[HSE06 on r2SCAN+rVV10 geometries] Ca-substituted perovskite BaZrO3 (1 Ca on Ba sites per 8 formula units), stress-free (remark: not checked against measurements): E_form from 0.875 perovskite-type BaZrO3 and 0.125 perovskite-type CaZrO3 = 92.0 meV per formula unit